At the HSEsol level, orthorhombic SrGa2Te4 [Cccm] shows a net magnetic moment of 0.00 μB/atom.
At the DFT-r2SCAN level, monoclinic Ba3MoO6 [P21/c] shows a net magnetic moment of 0.00 μB/atom.
According to DFT-r2SCAN, tetragonal Pr2Ti2O5S2 [I4/mmm] (remark: 4f moments left out) has a net magnetic moment of 0.00 μB/atom.
According to r2SCAN0, ThHf7O16 [Fm-3m] has a net magnetic moment of 0.00 μB/atom.
According to r2SCAN+rVV10, monoclinic Sr3IrO6 [P21/c] has a net magnetic moment of 0.00 μB/atom.
According to r2SCAN+rVV10, orthorhombic barium arsenide [Pnma] has a net magnetic moment of 0.00 μB/atom.
At the r2SCAN+U+rVV10 level, Mn3(SeO3)4 [P-1] (remark: the magnetic order is undecided) shows a net magnetic moment of 0.68 μB/atom.
At the r2SCAN+rVV10 level, β-SnSe [Cmcm] shows a net magnetic moment of 0.00 μB/atom.
According to r2SCAN+rVV10, Ta2VSe2S4 [Cm] has a net magnetic moment of 0.00 μB/atom.
According to DFT-r2SCAN, tetragonal ScTi2TaRu4 [P4/mmm] has a net magnetic moment of 0.00 μB/atom.
At the DFT-r2SCAN level, spinel Lu2MgS4 shows a net magnetic moment of 0.00 μB/atom.
According to r2SCAN+rVV10, cubic Mg3Cd [Pm-3m] has a net magnetic moment of 0.00 μB/atom.